Ga3Sn5F19 (space group I4cm) by DFT (r2SCAN) -> calculated band gap 4.26 eV
Mn₃Mo₁₃ (space group #38) by DFT (r2SCAN) -> mean Bader charge (Mo) -0.04 e, mean Bader charge (Mn) 0.16 e
Zn₂MgY₂ (space group #65) by DFT (r2SCAN) -> elastic constant (C11) 107 GPa, elastic constant (C12) 42.9 GPa, elastic constant (C13) 42.8 GPa, elastic constant (C22) 93.6 GPa, elastic constant (C23) 34.9 GPa, elastic constant (C33) 70.8 GPa
Zn₃AuSc₂ (space group #69) by DFT (r2SCAN) -> permittivity at 633 nm (ε1) -6.3, permittivity at 633 nm (ε2) 14